Calculated properties

BN [#216], recoiling B atom, 184-atom simulation box at 0 K, 4 bonded N neighbours, impulse along [1 1 0.17] at 28° to the direction towards one of them, B atom 2.5 Å forward along the recoil axis and 0.3 Å off it
functional: r²SCAN molecular dynamics
greatest kinetic energy of any other atom (after a recoil of 11.9 eV): 2.7 eV
greatest kinetic energy of any other atom (after a recoil of 17.2 eV): 3.9 eV
greatest kinetic energy of any other atom (after a recoil of 20.6 eV): 4.6 eV
greatest kinetic energy of any other atom (after a recoil of 24.8 eV): 5.5 eV
greatest kinetic energy of any other atom (after a recoil of 29.7 eV): 6.3 eV
greatest kinetic energy of any other atom (after a recoil of 35.7 eV): 7.3 eV

InGaZnO4 (indium gallium zinc oxide), recoiling O atom, layered Ga/Zn-ordered phase, b < a < c, coordinated to 1 Ga + 3 In, 182 atoms, T = 0 K, direction about 3° from [010] at 43° to the closest bond, passing 0.2 Å from the O atom 3.3 Å along the path
functional: r²SCAN molecular dynamics
greatest kinetic energy of any other atom (after a recoil of 11.9 eV): 0.8 eV
greatest kinetic energy of any other atom (after a recoil of 14.3 eV): 0.9 eV
greatest kinetic energy of any other atom (after a recoil of 17.2 eV): 1.2 eV